Computed values

When a neutral P vacancy in HfCoP [Pnma] (24-atom cell, from the pure elements) is calculated with r2SCAN+rVV10, the E_form is 4.70 eV. When the neutral V_{Sb} defect (site 2 of 2) in GeSb2Se4 [R3m, No. 160] (28 atoms per supercell, pure elements as reference) is calculated with r2SCAN+rVV10 (remark: doubtful: it includes the strain energy of another functional's geometry), the E_form is 0.87 eV. When the neutral H_{i} defect in Zr6RhAl2 [P-62m, No. 189] (27 atoms per supercell, pure elements as reference) is calculated with HSE06 (remark: doubtful: it includes the strain energy of another functional's geometry), the E_form is -0.89 eV. We ran WC on the neutral V_{Fe} defect in FeCoP4 [P2/m, No. 10] (24 atoms per supercell, pure elements as reference) (remark: doubtful: it includes the strain energy of another functional's geometry) and found that its E_form is 3.36 eV. When the neutral V_{Ge} defect (4-fold site) in Ba2AuIn4Ge3 [P-4m2, No. 115] (30 atoms per supercell, pure elements as reference) is calculated with HSE06 (remark: doubtful: it includes the strain energy of another functional's geometry), the E_form is -0.09 eV. When the neutral Pt_{Ge} defect in ScPtGe [Pnma, No. 62] (24 atoms per supercell, pure elements as reference) is calculated with optB88-vdW (remark: doubtful: it includes the strain energy of another functional's geometry), the E_form is 0.31 eV. We ran r2SCAN on a neutral Fe vacancy (14-fold site) in UFe5Si3 [P4/mmm] (36-atom cell, from the pure elements) (remark: doubtful: it includes the strain energy of another functional's geometry) and found that its E_form is 2.24 eV. We ran vdW-DF-C09 on the neutral V_{Ti} defect (5-fold site) in Ti3SiO8 [Cm, No. 8] (36 atoms per supercell, pure elements as reference) (remark: doubtful: it includes the strain energy of another functional's geometry) and found that its E_form is 15.09 eV. When a neutral V vacancy (site 1 of 5) in V11Ir [C2/m] (24-atom cell, V-rich) is calculated with HSE06 (remark: doubtful: it includes the strain energy of another functional's geometry), the E_form is 2.87 eV. When the neutral V_{S} defect (next to 1 Mo and 2 Sn) in a sheet of SnWMoS6 (27 atoms per supercell, pure elements as reference) is calculated with SevenNet-l3i5 (machine-learned potential), the E_form is 0.77 eV. We ran MACE-MPA-0 (machine-learned potential) on a neutral O vacancy (site 3 of 4) in La3TiAl2O9 [Cmmm] (30-atom cell, from the pure elements) and found that its E_form is 7.03 eV. We ran PET-OMat-S (machine-learned potential) on the neutral V_{Pt} defect in ScPtPd6 [P4/mmm, No. 123] (32 atoms per supercell, pure elements as reference) and found that its E_form is 1.20 eV. When a neutral La-on-Ga antisite in LaIr2Ga2 [I4/mmm] (25-atom cell, from the pure elements) is calculated with MACE-MPA-0 (machine-learned potential), the E_form is 1.77 eV. When a neutral Pt interstitial in Zr4IrPt [P4/mcc] (24-atom cell, from the pure elements) is calculated with optPBE-vdW (remark: doubtful: it includes the strain energy of another functional's geometry), the E_form is 0.76 eV. We ran PBEsol on a neutral F interstitial in Ca2CrPO7 [Cm] (33-atom cell, from the pure elements) and found that its E_form is -2.50 eV. We ran PBEsol on the neutral V_{Pt} defect in Pt3Pd3Zn [P6_3/m, No. 176] (28 atoms per supercell, pure elements as reference) and found that its E_form is 1.14 eV. We ran rVV10 on the neutral H_{i} defect in AgCN4H4 [P-1, No. 2] (40 atoms per supercell, pure elements as reference) and found that its E_form is 1.02 eV. When a neutral C interstitial in TiIrGe [Pnma] (24-atom cell, from the pure elements) is calculated with OFR2 (remark: doubtful: it includes the strain energy of another functional's geometry), the E_form is 1.46 eV. We ran r2SCAN+SOC on the neutral V_{Zr} defect (site 4 of 4) in Zr7C2N5 [C2/m, No. 12] (42 atoms per supercell, pure elements as reference) (remark: doubtful: it includes the strain energy of another functional's geometry) and found that its E_form is 7.70 eV. When a neutral Cu-on-Te antisite (next to 3 Cu and 1 In) in CuInTe2 [Pmn21] (32-atom cell, from the pure elements) is calculated with optPBE-vdW (remark: doubtful: it includes the strain energy of another functional's geometry), the E_form is 1.49 eV. We ran LDA on the neutral V_{H} defect in KPO2H2 [C2/c, No. 15] (24 atoms per supercell, pure elements as reference) (remark: doubtful: it includes the strain energy of another functional's geometry) and found that its E_form is 1.63 eV. We ran r2SCAN on the neutral Pt_{Ta} defect in TaVPt6 [P4/mmm, No. 123] (32 atoms per supercell, pure elements as reference) and found that its E_form is 2.25 eV. When a neutral Ru-on-As antisite in CsRu2As2 [I4/mmm] (25-atom cell, from the pure elements) is calculated with PBEsol, the E_form is 4.30 eV. When the neutral V_{K} defect in KTiS2 [R3m, No. 160] (28 atoms per supercell, pure elements as reference) is calculated with r2SCAN+D3(BJ), the E_form is 0.96 eV. We ran OFR2 on the neutral V_{Cr} defect (site 1 of 3) in TlCr5S8 [C2/m, No. 12] (28 atoms per supercell, pure elements as reference) (remark: not the ground state; doubtful: it includes the strain energy of another functional's geometry) and found that its E_form is 3.58 eV. We ran r2SCAN on the neutral S_{Se} defect (site 2 of 3) in Mg2Pb5S4Se3 [R3m, No. 160] (42 atoms per supercell, pure elements as reference) and found that its E_form is -0.13 eV. We ran PBEsol on a neutral F interstitial in SrCaCr2O8 [I-4m2] (36-atom cell, from the pure elements) and found that its E_form is 0.19 eV. We ran HSE06 on the neutral V_{Ge} defect (site 2 of 8) in ordered Sn0.4375Si0.0625Ge0.5 [P1, No. 1] (32 atoms per supercell, pure elements as reference) (remark: doubtful: it includes the strain energy of another functional's geometry) and found that its E_form is 1.30 eV. We ran LDA on a neutral Zn vacancy in ScZnRhO4 [Imma] (28-atom cell, from the pure elements) (remark: doubtful: it includes the strain energy of another functional's geometry) and found that its E_form is 3.78 eV. When the neutral Ni_{i} defect in Ni2AuInSb [P3m1, No. 156] (45 atoms per supercell, pure elements as reference) is calculated with r2SCAN, the E_form is 0.23 eV. When the neutral B_{i} defect in ScHf2Al9 [P4/mmm, No. 123] (24 atoms per supercell, pure elements as reference) is calculated with PBEsol, the E_form is 1.35 eV. We ran r2SCAN on the neutral V_{Sr} defect in Sr2ScRuO6 [R-3, No. 148] (30 atoms per supercell, pure elements as reference) (remark: not the ground state; doubtful) and found that its E_form is 8.48 eV.